Simulation summary

With r²SCAN+rVV10, we obtain for HoTe(100) (Fm3̄m)/SiO₂(001) (P4₁2₁2) (remark: this method failed a lab check: work of separation) a work of separation W_sep of 0.95 J m⁻².

With r²SCAN with HSE06 band edges, we obtain for arsenic on the phosphorus site (As_P) in MnP₄ (manganese tetraphosphide) (Cc) (site 4a at 0.2 0.25 0.44) an unpaired electron number in the q = -2 state of 2.

Calculations on CrTaO₄ (chromium tantalate) (Cmmm) with r²SCAN + spin-orbit coupling yield a m_orb(Cr) for M ∥ [140] of -0.031 μ_B.

With HSE06 hybrid DFT, we obtain for the hydrogen vacancy (V_H) in C₁₆H₁₇N₃O₄ (P1̄) (site 2i at 0.19 0.44 0.7) a (+1/0) level relative to the valence band maximum of 0.84 eV and a donor ionization energy (+1/0) of 1.76 eV.

Calculations on CuGaSe₄Sn (I4̄) with r²SCAN+rVV10 yield a Cu root mean square displacement (1D RMSD) at 298 K of 0.131 Å, a Ga root mean square displacement (1D RMSD) at 298 K of 0.105 Å, a Sn root mean square displacement (1D RMSD) at 298 K of 0.104 Å and a Se root mean square displacement (1D RMSD) at 298 K of 0.106 Å.

With r²SCAN with HSE06 band edges, we obtain for vanadium on the cadmium site in BeCd₂O₃ (Cmc2₁) (remark: further charges may be stable) a classical energy barrier for hole capture by multiphonon emission at charge +2 of 0.05 eV.

Calculations on gallium on the sodium site (Ga_Na) in Ga₂GeNa₂O₆ (C2/m) (in the growth that favours it most) with r²SCAN with HSE06 band edges (remark: further charges may be stable) yield a formation energy with the Fermi level at midgap of 1.09 eV.

Calculations on Ba₃STe₂ (P3̄m1) with HSE06 + spin-orbit coupling yield a S (undoped, 900 K) of -568 μV/K.

With r2SCAN meta-GGA, we obtain for AuIr₂Y₅ (I4/mcm) a magnitude of C_Q(Au) of 11.1 MHz and a highest-frequency Au NQR line of 5.53 MHz.

Calculations on Nb₈Pt (I4/mmm) with r2SCAN meta-GGA yield an EFG V_zz (Pt) of 24.0 ×10²¹ V/m² and an EFG asymmetry (Pt) of 0.00.

Calculations on hexagonal close-packed terbium metal with r²SCAN+D4 (remark: 4f moments left out) yield a spin moment of terbium of 0.22 μ_B. In the lab, it shows an ordered moment of 9.5 μB (hcp, for Tb, neutron diffraction).

Calculations on Cd₄MgSe₅ (R3m) with r²SCAN + spin-orbit coupling yield a relaxation-time-normalized electrical conductivity of the undoped crystal parallel to the a axis at 600 K of 2.9e-05 ×10¹⁸ per Ω m s and an undoped electrical conductivity over relaxation time along the c axis at 600 K of 2.3e-05 ×10¹⁸ per Ω m s.

Calculations on F₆HHgNa₂ (Pnnm) with r2SCAN meta-GGA yield a magnitude of C_Q(Hg) of 229 MHz and a highest-frequency Hg NQR line of 116 MHz.

With r2SCAN meta-GGA, we obtain for IrO₆Sr₂Yb (P2₁/c) an EFG V_zz (Ir) of 11.6 ×10²¹ V/m² and an EFG asymmetry (Ir) of 0.50.

Calculations on Mn2RuAs (F-43m) with r²SCAN + spin-orbit coupling yield a m_orb(As) for M ∥ [1 1̄ 1] of -0.002 μ_B, a m_orb(Ru) for M ∥ [110] of 0.008 μ_B and a m_orb(As) for M ∥ [110] of 0.000 μ_B.

Calculations on B₃Be₂KO₇ (C2/c) (at 300 K) with r2SCAN meta-GGA yield a four-phonon scattering as a percentage of all scattering of heat-carrying phonons of 15 and a coherence contribution to lattice thermal conductivity in percent of 10.